Calculated properties

| Crystal | System | Functional | Remark | Core-level W 4f7/2 binding energy (from the Fermi level, calibrated to one measured line) [eV] | Core-level W 4f7/2 binding-energy shift (relative to the substrate's own line) [eV] |
|---|---|---|---|---|---|
| bare W(110) slab | surface W atom (bonded to 10 W, and to C and Al of the adsorbate; 0.1 Å above the adsorbate-free surface's top heavy atom; one of 2 alike) beside intact adsorbed AlMe3, coverage 0.88 per nm² | PBEsol ΔSCF on r²SCAN+rVV10 geometries | its lab check passed, but had no case like this; at best metastable, as a reacted form is lower | 31.25 | -0.14 |